r2SCAN+rVV10 with HSE06 band edges run on cubic CdS(110)/cubic ZrOS(110) interface finished: valence-band offset (CdS minus ZrOS) = 0.513 eV, conduction-band offset (CdS minus ZrOS) = -0.859 eV
r2SCAN+rVV10 with HSE06 band edges run on R-3c AlF3(11-20) on P21/c HfO2(10-1) finished: valence-band offset (AlF3 minus HfO2) = -4.31 eV, conduction-band offset (AlF3 minus HfO2) = 0.771 eV
r2SCAN+rVV10 with HSE06 band edges run on tetragonal ZrSiO4(110)/rhombohedral CuRhO2(01-12) interface finished: valence-band offset (ZrSiO4 minus CuRhO2) = -3.42 eV, conduction-band offset (ZrSiO4 minus CuRhO2) = 0.779 eV
r2SCAN+rVV10 with HSE06 band edges run on cubic CsF(100)/cubic InAs(110) interface, fit 2 finished: valence-band offset (CsF minus InAs) = -4.03 eV, conduction-band offset (CsF minus InAs) = 3.03 eV
r2SCAN+rVV10 with HSE06 band edges run on rhombohedral La4Ti3O12(10-14)/cubic ZnSe(100) interface finished: valence-band offset (La4Ti3O12 minus ZnSe) = -2.51 eV, conduction-band offset (La4Ti3O12 minus ZnSe) = -0.352 eV
r2SCAN+rVV10 with HSE06 band edges run on tetragonal ZrO2(001)/orthorhombic Si2N2O(110) interface finished: valence-band offset (ZrO2 minus Si2N2O) = -1.49 eV, conduction-band offset (ZrO2 minus Si2N2O) = -2.45 eV
r2SCAN+rVV10 with HSE06 band edges run on P-3m1 SnS2(0001) on Cmce P(010) finished: valence-band offset (SnS2 minus P) = -1.84 eV, conduction-band offset (SnS2 minus P) = 0.0478 eV
r2SCAN+rVV10 with HSE06 band edges run on tetragonal Mg2NF(101)/hexagonal Si3N4(10-10) interface finished: valence-band offset (Mg2NF minus Si3N4) = 1.18 eV, conduction-band offset (Mg2NF minus Si3N4) = -0.936 eV
r2SCAN+rVV10 with HSE06 band edges run on Fm-3m NaCl(100) on P-3m1 CaCd2Sb2(0001) finished: valence-band offset (NaCl minus CaCd2Sb2) = -4.41 eV, conduction-band offset (NaCl minus CaCd2Sb2) = 1.69 eV
r2SCAN+rVV10 with HSE06 band edges run on cubic KF(100)/cubic CsPbF3(100) interface finished: valence-band offset (KF minus CsPbF3) = -4.04 eV, conduction-band offset (KF minus CsPbF3) = 1.60 eV
r2SCAN+rVV10 with HSE06 band edges run on cubic Sc2O3(100)/cubic Y2Ti2O7(100) interface finished: valence-band offset (Sc2O3 minus Y2Ti2O7) = 0.0161 eV, conduction-band offset (Sc2O3 minus Y2Ti2O7) = 1.20 eV
r2SCAN+rVV10 with HSE06 band edges run on monoclinic ScTaO4(110)/orthorhombic Y3TaO7(100) interface finished: valence-band offset (ScTaO4 minus Y3TaO7) = -1.02 eV, conduction-band offset (ScTaO4 minus Y3TaO7) = -0.289 eV
r2SCAN+rVV10 with HSE06 band edges run on rhombohedral RbLuSe2(10-11)/hexagonal ZnO(10-10) interface finished: valence-band offset (RbLuSe2 minus ZnO) = 1.13 eV, conduction-band offset (RbLuSe2 minus ZnO) = 1.26 eV
r2SCAN+rVV10 with HSE06 band edges run on cubic AlP(110)/rhombohedral Y6WO12(01-12) interface, fit 2 finished: valence-band offset (AlP minus Y6WO12) = 1.49 eV, conduction-band offset (AlP minus Y6WO12) = -0.665 eV
r2SCAN+rVV10 with HSE06 band edges run on tetragonal Ba2ZnN2(001)/cubic Cu3NbSe4(100) interface finished: valence-band offset (Ba2ZnN2 minus Cu3NbSe4) = 1.38 eV, conduction-band offset (Ba2ZnN2 minus Cu3NbSe4) = 0.420 eV
r2SCAN+rVV10 with HSE06 band edges run on cubic CaS(100)/tetragonal LaOF(001) interface finished: valence-band offset (CaS minus LaOF) = 0.986 eV, conduction-band offset (CaS minus LaOF) = -2.01 eV
r2SCAN+rVV10 with HSE06 band edges run on trigonal MgO2H2(0001)/trigonal Si3N4(10-10) interface finished: valence-band offset (MgO2H2 minus Si3N4) = -2.67 eV, conduction-band offset (MgO2H2 minus Si3N4) = -2.27 eV
r2SCAN+rVV10 with HSE06 band edges run on tetragonal ZnF2(110)/tetragonal BaS3(100) interface finished: valence-band offset (ZnF2 minus BaS3) = -3.43 eV, conduction-band offset (ZnF2 minus BaS3) = 0.275 eV
r2SCAN+rVV10 with HSE06 band edges run on cubic SrF2(110)/cubic SiGe(110) interface finished: valence-band offset (SrF2 minus SiGe) = -7.33 eV, conduction-band offset (SrF2 minus SiGe) = 0.733 eV
r2SCAN+rVV10 with HSE06 band edges run on trigonal La2O3(01-11)/orthorhombic MgTe2O5(010) interface finished: valence-band offset (La2O3 minus MgTe2O5) = -1.12 eV, conduction-band offset (La2O3 minus MgTe2O5) = 0.879 eV
r2SCAN+rVV10 with HSE06 band edges run on cubic RbF(100)/rhombohedral Ca2AsI(10-14) interface finished: valence-band offset (RbF minus Ca2AsI) = -5.26 eV, conduction-band offset (RbF minus Ca2AsI) = 0.374 eV
r2SCAN+rVV10 with HSE06 band edges run on tetragonal CaWO4(001)/cubic KF(100) interface finished: valence-band offset (CaWO4 minus KF) = 1.13 eV, conduction-band offset (CaWO4 minus KF) = -1.69 eV
r2SCAN+rVV10 with HSE06 band edges run on cubic NaI(100)/orthorhombic Ba3P4(010) interface finished: valence-band offset (NaI minus Ba3P4) = -2.24 eV, conduction-band offset (NaI minus Ba3P4) = 1.16 eV
r2SCAN+rVV10 with HSE06 band edges run on Fm-3m MgO(100) on R-3m LiRhO2(10-14) finished: valence-band offset (MgO minus LiRhO2) = -1.52 eV, conduction-band offset (MgO minus LiRhO2) = 1.79 eV
r2SCAN+rVV10 with HSE06 band edges run on hexagonal AlN(11-20)/orthorhombic Si2N2O(100) interface, fit 3 finished: valence-band offset (AlN minus Si2N2O) = 0.679 eV, conduction-band offset (AlN minus Si2N2O) = -0.328 eV
r2SCAN+rVV10 with HSE06 band edges run on cubic BaO(100)/orthorhombic SrSnO3(010) interface finished: valence-band offset (BaO minus SrSnO3) = 0.616 eV, conduction-band offset (BaO minus SrSnO3) = 0.269 eV
r2SCAN+rVV10 with HSE06 band edges run on cubic LiCl(100)/monoclinic Zn3Mo2O9(10-2) interface finished: valence-band offset (LiCl minus Zn3Mo2O9) = -0.507 eV, conduction-band offset (LiCl minus Zn3Mo2O9) = 2.98 eV
r2SCAN+rVV10 with HSE06 band edges run on orthorhombic SrSnO3(010)/rhombohedral CaSnO3(01-12) interface finished: valence-band offset (SrSnO3 minus CaSnO3) = 0.447 eV, conduction-band offset (SrSnO3 minus CaSnO3) = -0.782 eV
r2SCAN+rVV10 with HSE06 band edges run on P-3m1 La2O3(0001) on Pnma SrGd2O4(100), fit 2 (remark: 4f levels left out) finished: valence-band offset (La2O3 minus SrGd2O4) = -0.0634 eV, conduction-band offset (La2O3 minus SrGd2O4) = 0.123 eV
r2SCAN+rVV10 with HSE06 band edges run on Fm-3m SrF2(110) on Pm-3m ScF3(110) finished: valence-band offset (SrF2 minus ScF3) = -0.603 eV, conduction-band offset (SrF2 minus ScF3) = -0.325 eV
r2SCAN+rVV10 with HSE06 band edges run on orthorhombic Sr2Ge(010)/monoclinic Y2SiO5(11-1) interface finished: valence-band offset (Sr2Ge minus Y2SiO5) = 4.94 eV, conduction-band offset (Sr2Ge minus Y2SiO5) = -0.838 eV
r2SCAN+rVV10 with HSE06 band edges run on Fm-3m LiBr(100) on R3m BaTiO3(11-20) finished: valence-band offset (LiBr minus BaTiO3) = 1.06 eV, conduction-band offset (LiBr minus BaTiO3) = 3.53 eV